When MgCdZn2Te4 (space group I-4) (temperature: 900, bands: hse06, carriers: holes, doping: 19) is calculated with AMSET without the carriers' screening of phonons (r2SCAN's bands fitted to HSE06's, with spin-orbit coupling), the μh (AMSET, 900 K) is 15 cm2/V·s, the hole drift mobility along the second-best axis at T = 900 K from AMSET is 15 cm2/V·s, the fraction of hole scattering due to polar phonons in the pure crystal at 900 K is 93 %, the Fröhlich scattering rate for holes in the pristine material at 900 K is 167.1 per ps, the AMSET-calculated mobility at 900 K for a hole concentration of 10¹⁹ cm⁻³ is 14 cm2/V·s and the σ (p = 10¹⁹ cm⁻³, 900 K, AMSET) is 22 S/cm.